Computed values

compound, symmetry, system, functional, remark, result, lab value
Ti2Ni, "Fd-3m, No. 227", "substitutional lead impurity at the titanium site (Pb(Ti)) (14-fold site), site fraction 1/16", HSE, -, substitution energy 0.25 eV, -
CuO, "P42/mmc, No. 131", "substitutional cobalt impurity at the copper site (Co(Cu)), site fraction 1/16", r²SCAN, -, density of states within about 0.4 eV of the Fermi level 0.292 states/eV per atom; spin polarisation near the Fermi level -5.89 %; net spin moment of the cell 1.253 μB; largest spin moment on one atom 1.400 μB, -
V3FeGaSe8, "R3m, No. 160", "neutral antisite iron on the vanadium sublattice (Fe(V)), supercell size: 26 atoms", GGA-PBEsol, -, density of states within about 0.4 eV of the Fermi level 0.477 states/eV per atom; spin polarisation near the Fermi level -20.47 %; net spin moment of the cell 3.188 μB; largest spin moment on one atom 0.838 μB, -
SrCa3Sn4O12, "Pm, No. 6", -, HSE, -, calculated widest gap near the Fermi level 3.976 eV; calculated gap between filled and empty levels 3.976 eV, -
ScZr3Ru4 (10-10) surface, "R-3m, No. 166", film thickness 5.3 Å, r²SCAN, -, density of states within about 0.2 eV of the Fermi level 0.832 states/eV per atom, -
Pd7GaAs2, I4/mmm, "(100) surface, 7.9 Å film", GGA-PBEsol, -, surface energy 1.21 J/m², -
Pt7Sb, "Fm-3m, No. 225", "substitutional indium impurity at the antimony site (In(Sb)), with 25% indium", SCAN, -, density of states within about 0.4 eV of the Fermi level 0.945 states/eV per atom, -
Nb2VSi2, P4/mbm, "(101) surface, 12.4 Å film", HSE, -, calculated band gap 0.00 eV, -
Ag9Cu (1 1 0) surface, "Pmmm, No. 47", film thickness 4.6 Å, r²SCAN, -, density of states within about 0.2 eV of the Fermi level 0.265 states/eV per atom, -
Y2Pt3Cu (10-10) surface, "P63/mmc, No. 194", film thickness 9.4 Å, SevenNet-l3i5 (machine-learned potential), -, surface energy 1.08 J/m², -
Mo2Ir3Si4, "Imm2, No. 44", -, GGA-PBEsol, -, volume 16.0 Å³ per atom, -
Nb8Fe2PdSb4, "C2, No. 5", "substitutional hafnium impurity at the niobium site (Hf(Nb)), site fraction 1/16", r²SCAN, -, lattice constant a 11.65 Å; lattice constant b 10.55 Å; lattice constant c 4.942 Å; mean distance from the doped site to its 2 nearest neighbours 2.651 Å; change in volume per atom 0.702 %, -
Ti2Co3Ni, "R-3m, No. 166", "substitutional tantalum impurity at the titanium site (Ta(Ti)), site fraction 1/8", PBEsol+DMFT, -, largest lasting moment of a d shell in the paramagnet 0.338 μB; largest instantaneous moment of a d shell 1.641 μB, -
Co15PdMn8Ga8, "F-43m, No. 216", -, GGA-PBEsol, -, lattice constant a 11.33 Å, -
VMn2Al5 (1 0 0) surface, "I4/mmm, No. 139", film thickness 7.6 Å, GGA-PBEsol, -, mean distance to the nearest neighbour 2.560 Å; distance between the film's outermost nuclei 5.922 Å; shortest distance between two atoms 2.492 Å, -
half-Heusler TiPtGe, F-43m, "Ru substituting for Ti, 1 in 8", r²SCAN, -, net spin moment of the cell 4 μB; largest spin moment on one atom 2.301 μB, -
Pt4Ni5, -, "thin (100)-oriented layer, approximately 8 Å thick, {110} in cubic notation, with copper replacing the outermost nickel", optPBE-vdW, -, density of states within about 0.2 eV of the Fermi level 1.495 states/eV per atom; spin polarisation near the Fermi level -29.52 %; largest spin moment on one atom 0.469 μB, -
chalcopyrite-type CuPN2, -, "substitutional hafnium impurity at the copper site (Hf(Cu)), site fraction 1/10", r²SCAN, -, lattice constant a 4.498 Å; lattice constant c 7.736 Å; mean distance from the doped site to its 4 nearest neighbours 2.190 Å; change in volume per atom 2.261 %, -
1T-Li2NiO2 (0001) surface, -, film thickness 14.8 Å, GGA-PBEsol, -, electron affinity 1.24 eV, -
Ag2GeS3, Cmc21, -, DD-r2SCANH, -, median energy of the optical transitions 6.194 eV, -
TaAlSi (0001) surface, "P3212, No. 153", film thickness 9.0 Å, GGA-PBEsol, -, calculated band gap 0.00 eV, -
CsAgTeS3, P21/c, "Mg substituting for Ag, 1 in 4", HSE, doubtful, calculated widest gap near the Fermi level 1.768 eV; net spin moment of the cell 1 μB, undoped CsAgTeS3 (β-KAgTeS3 type): band gap 2.4 eV
Au4SiGeO6, "P1, No. 1", -, GGA-PBEsol, doubtful: two programs disagree under PBEsol, formation energy -0.89 eV per atom, -
Mg6AuBi2, "P-62m, No. 189", -, vdW-DF-C09, -, density of states within about 0.4 eV of the Fermi level 0.262 states/eV per atom, -
AuCu3, Pmmm, "neutral Cu vacancy (next to 2 Au and 10 Cu), 32-atom cell", r²SCAN, -, mean outward shift of the defect site's first shell of neighbours -0.021 Å; largest shift of a host atom 0.034 Å, -
CaPd2Zn2, "P4/mbm, No. 127", "substitutional platinum impurity at the palladium site (Pt(Pd)), site fraction 1/12", r²SCAN, -, substitution energy -0.49 eV, -
MnPd12Au3, "P4/mmm, No. 123", -, r²SCAN, -, lattice constant a 3.930 Å; lattice constant c 15.94 Å, -
rhombohedral LaAlO3, R-3c, "Hf substituting for Al, 1 in 8", mBEEF, doubtful: it includes the strain energy of another functional's geometry, substitution energy 1.76 eV, -
LiTl2FeF6, "Fm-3m, No. 225", -, LDA, -, largest spin moment on one atom 4.062 μB, -
TaAu, -, "thin (101)-oriented layer, ~8 Å slab cut parallel to the {221} planes of the cubic parent structure", HSE, -, work function 4.32 eV, -
YPdGa (0 0 1) surface, "Pnma, No. 62", film thickness 15.0 Å, GGA-PBEsol, -, surface energy 1.62 J/m², -
Sr2Pd2Zn3, "C2/m, No. 12", -, HSE, -, calculated band gap 0.00 eV, -